Within Boltzmann equation in PET-OMat, on a structure that the potential relaxed and DFT didn't, CrVMoO7 in P-1 (temperature: 300, grain: 50) (remark: without scattering by spins) is found to have a mean LTC at room temperature (phonon Boltzmann equation, machine-learned force field) of 2.94 W/(m K), a κL along the highest-κL direction (BTE, MLIP, 300 K) of 4.05 W/(m K), a lattice thermal conductivity along the least conductive direction at room temperature (BTE, machine-learned potential) of 2.10 W/(m K), a max/min LTC anisotropy at room temperature (MLIP-BTE) of 1.93, an isotopically pure mean κL at room temperature (MLIP, BTE) of 2.96 W/(m K) and a lattice thermal conductivity along the a axis at room temperature from the Boltzmann transport equation with a machine learning interatomic potential of 3.88 W/(m K).